First-principles data

Cu in place of one Ti atom 4.5 Å below the Ti(0001) surface | RPBE on rescaled rev-vdW-DF2 geometries (remark: the same calculation in rev-vdW-DF2 missed its lab check on pure metals; magnetic, but relaxed without spin) | ΔE_sub (Cu from Cu(s), Ti to Ti(s)): 0.09 eV
tetragonal germanium dioxide, cobalt substitutional on germanium, μ_tot(q = 0) = 1 μB, μ_tot(q = -1) = 0 μB | HSE06 (remark: such barriers missed their lab check, and real ones can be far lower) | classical barrier to electron trapping by the defect in charge state 0, from configuration-coordinate curves: 1.19 eV | Marcus activation energy for electron capture by the defect in charge state 0: 1.27 eV | classical barrier to hole trapping by the defect in charge state -1, from configuration-coordinate curves: 0.07 eV | Marcus barrier for valence-band hole capture by the -1 charge state: 0.07 eV
Rh(001)/P4mm-PbZr0.5Ti0.5O3(001)/Rh(001) junction in short circuit, 17 cation planes, PbO-ended, ordered alloy, face-centred cubic Rh adopting the film's in-plane lattice, monodomain | r2SCAN+rVV10 (remark: not checked against measurements; the electrode is strained by up to 6.0%; an interface reacted) | internal electric field along the film normal (positive along the polarization): 0.2 MV/cm
o-hafnium oxide in Pca2_1, erbium substitutional on hafnium | HSE06 (remark: the host's gap may be too narrow; not checked against measurements; 4f levels left out) | (−1/+1) level's depth below the conduction band minimum: 5.34 eV